Simulation summary

| Formula | Space group | Theory | Remark | Mixing energy relative to Cu2ScAlSe4 and Cu2InAlSe4 in the I-42m structure [meV per atom] |
|---|---|---|---|---|
| Al2InScCu4Se8 | Amm2 | DFT-LDA | doubtful: it includes the strain energy of another functional's geometry | 0.198 |